DFT results

Task: estimate the r2SCAN result for an In atom (bonded to 5 O; 3.43 Å from the defect) at an O vacancy holding one H (charge -1; as H on metal; the missing O was bonded to 2 In and 1 Zn; nearest metals In at 1.6 Å, In at 1.8 Å, Zn at 2.2 Å, Zn at 2.6 Å and In at 3.4 Å) in a-InGaZnO4 (low density, 5.24 g/cc) (remark: such values missed their lab check, which had only other elements; a learned potential made the glass; metals trap two of the electrons, and in HSE06 such forms are almost never as stable as charge +1).
Answer: quadrupole coupling C_Q of ¹¹⁵In 105 MHz and field-gradient asymmetry η 0.08

Task: estimate the r2SCAN result for an In atom (with a share of the trapped electrons; neighbours O at 2.14, 2.17 and 2.18 Å; nearest metal In at 3.07 Å; 1.49 Å from the defect) at an O vacancy (charge 0; the missing O was bonded to 4 In; nearest metals In at 1.5 Å, In at 2.1 Å, In at 2.2 Å, In at 2.6 Å and Zn at 3.7 Å) in a-InGaZnO (In:Ga:Zn = 5:1:6) (remark: such values missed their lab check, which had only other elements; a learned potential made the glass; the sign means little, as η is near 1).
Answer: quadrupole coupling C_Q of ¹¹⁵In -328 MHz and field-gradient asymmetry η 0.92

Q: What does r2SCAN with semicore states give for an In atom (bonded to 5 O at 2.02 to 2.15 Å) in amorphous In-Ga-Zn oxide (In:Ga:Zn = 2:1:1) (defect-free, quenched sample 7) (remark: such values missed their lab check, which had only other elements; a learned potential made the glass)?
A: The quadrupole coupling C_Q of ¹¹⁵In is -59 MHz.

Task: estimate the r2SCAN result for an In atom (bonded to 4 O and 1 H; to 4 O without the defect; 1.99 Å from the defect) at interstitial H (charge -1; as H on metal; nearest metals In at 1.8 Å, In at 2.0 Å, In at 2.8 Å, In at 3.2 Å and In at 3.3 Å) in In2O3 in the amorphous state (remark: such values missed their lab check, which had only other elements; a learned potential made the glass; usually not the lowest form at this charge).
Answer: quadrupole coupling C_Q of ¹¹⁵In 169 MHz and field-gradient asymmetry η 0.66

Task: estimate the r2SCAN with semicore states result for an In atom (bonded to 5 O at 2.04 to 2.23 Å) in a-InGaZnO (In:Ga:Zn = 3:1:2) (pristine, quenched model 3) (remark: such values missed their lab check, which had only other elements; a learned potential made the glass).
Answer: quadrupole coupling C_Q of ¹¹⁵In 408 MHz